Computed values

Crystal  Symmetry  Case  Theory  Remark  Result
triclinic SnP2O7  P-1  electrons  r2SCAN with spin–orbit coupling  -  Seebeck coefficient at 600 K and a carrier concentration of 1e+18 cm⁻³ -532 μV/K; Seebeck coefficient at 600 K and a carrier concentration of 1e+19 cm⁻³ -336 μV/K; Seebeck coefficient at 600 K and a carrier concentration of 1e+20 cm⁻³ -154 μV/K; Seebeck coefficient at 600 K and a carrier concentration of 1e+21 cm⁻³ -37 μV/K
monoclinic Bi2MgS4  C2/m  holes  HSE06 with spin–orbit coupling  -  Seebeck coefficient at 600 K and a carrier concentration of 1e+18 cm⁻³ 674 μV/K; Seebeck coefficient at 600 K and a carrier concentration of 1e+19 cm⁻³ 476 μV/K; Seebeck coefficient at 600 K and a carrier concentration of 1e+20 cm⁻³ 280 μV/K; Seebeck coefficient at 600 K and a carrier concentration of 1e+21 cm⁻³ 105 μV/K
hexagonal MoS2  P6_3/mmc  electrons  r2SCAN with spin–orbit coupling  -  Seebeck coefficient at 600 K and a carrier concentration of 1e+18 cm⁻³ -710 μV/K; Seebeck coefficient at 600 K and a carrier concentration of 1e+19 cm⁻³ -512 μV/K; Seebeck coefficient at 600 K and a carrier concentration of 1e+20 cm⁻³ -316 μV/K; Seebeck coefficient at 600 K and a carrier concentration of 1e+21 cm⁻³ -142 μV/K
SrGa4O7  C2/c  electrons  HSE06 with spin–orbit coupling  -  Seebeck coefficient at 600 K and a carrier concentration of 1e+18 cm⁻³ -457 μV/K; Seebeck coefficient at 600 K and a carrier concentration of 1e+19 cm⁻³ -263 μV/K; Seebeck coefficient at 600 K and a carrier concentration of 1e+20 cm⁻³ -99 μV/K
rhombohedral La3Mg2Sb3O14  R-3m  holes  r2SCAN with spin–orbit coupling  -  Seebeck coefficient at 600 K and a carrier concentration of 1e+18 cm⁻³ 800 μV/K; Seebeck coefficient at 600 K and a carrier concentration of 1e+19 cm⁻³ 602 μV/K; Seebeck coefficient at 600 K and a carrier concentration of 1e+20 cm⁻³ 405 μV/K; Seebeck coefficient at 600 K and a carrier concentration of 1e+21 cm⁻³ 218 μV/K
orthorhombic CaMg2CrN4  Pmn2_1  holes  r2SCAN with spin–orbit coupling  -  Seebeck coefficient at 600 K and a carrier concentration of 1e+18 cm⁻³ 798 μV/K; Seebeck coefficient at 600 K and a carrier concentration of 1e+19 cm⁻³ 600 μV/K; Seebeck coefficient at 600 K and a carrier concentration of 1e+20 cm⁻³ 402 μV/K; Seebeck coefficient at 600 K and a carrier concentration of 1e+21 cm⁻³ 210 μV/K
monoclinic Li5GaS4  P2_1/m  holes  r2SCAN with spin–orbit coupling  -  Seebeck coefficient at 600 K and a carrier concentration of 1e+18 cm⁻³ 621 μV/K; Seebeck coefficient at 600 K and a carrier concentration of 1e+19 cm⁻³ 423 μV/K; Seebeck coefficient at 600 K and a carrier concentration of 1e+20 cm⁻³ 232 μV/K; Seebeck coefficient at 600 K and a carrier concentration of 1e+21 cm⁻³ 98 μV/K
Sr3Zr2O7  I4/mmm  holes  HSE06 with spin–orbit coupling  -  Seebeck coefficient at 600 K and a carrier concentration of 1e+18 cm⁻³ 730 μV/K; Seebeck coefficient at 600 K and a carrier concentration of 1e+19 cm⁻³ 532 μV/K; Seebeck coefficient at 600 K and a carrier concentration of 1e+20 cm⁻³ 338 μV/K; Seebeck coefficient at 600 K and a carrier concentration of 1e+21 cm⁻³ 168 μV/K
monoclinic InMoO4F  C2/m  holes  HSE06 with spin–orbit coupling  The holes are so heavy that they may hop rather than move in bands, which the calculation assumes  Seebeck coefficient at 600 K and a carrier concentration of 1e+18 cm⁻³ 812 μV/K; Seebeck coefficient at 600 K and a carrier concentration of 1e+19 cm⁻³ 613 μV/K; Seebeck coefficient at 600 K and a carrier concentration of 1e+20 cm⁻³ 415 μV/K; Seebeck coefficient at 600 K and a carrier concentration of 1e+21 cm⁻³ 216 μV/K
Cd4Te3Se  R3m  electrons  r2SCAN with spin–orbit coupling  The undoped crystal's own electrons and holes change the coefficient by 10 μV/K or more up to 10¹⁸ per cm³ at 900 K, and the second set's often at heavier doping and lower temperature too. Those values hang on the gap, and on giving electrons and holes the same relaxation time. r2SCAN usually makes a gap too narrow. HSE06 gives these bands a gap of 0.91 eV  Seebeck coefficient at 600 K and a carrier concentration of 1e+18 cm⁻³ -293 μV/K; Seebeck coefficient at 600 K and a carrier concentration of 1e+19 cm⁻³ -128 μV/K; Seebeck coefficient at 600 K and a carrier concentration of 1e+20 cm⁻³ -44 μV/K
monoclinic GeAsSe  C2/m  holes  r2SCAN with spin–orbit coupling  The undoped crystal's own electrons and holes change the coefficient by 10 μV/K or more up to 10¹⁸ per cm³ at 600 K and up to 10¹⁹ at 900 K, and the second set's often at heavier doping and lower temperature too. Those values, of which some even have their sign reversed, hang on the gap, and on giving electrons and holes the same relaxation time. r2SCAN usually makes a gap too narrow. HSE06 gives these bands a gap of 1.06 eV  Seebeck coefficient at 600 K and a carrier concentration of 1e+18 cm⁻³ 545 μV/K; Seebeck coefficient at 600 K and a carrier concentration of 1e+19 cm⁻³ 432 μV/K; Seebeck coefficient at 600 K and a carrier concentration of 1e+20 cm⁻³ 242 μV/K; Seebeck coefficient at 600 K and a carrier concentration of 1e+21 cm⁻³ 83 μV/K
orthorhombic AgTiF5  Immm  electrons  HSE06 with spin–orbit coupling  -  Seebeck coefficient at 600 K and a carrier concentration of 1e+18 cm⁻³ -785 μV/K; Seebeck coefficient at 600 K and a carrier concentration of 1e+19 cm⁻³ -586 μV/K; Seebeck coefficient at 600 K and a carrier concentration of 1e+20 cm⁻³ -388 μV/K; Seebeck coefficient at 600 K and a carrier concentration of 1e+21 cm⁻³ -197 μV/K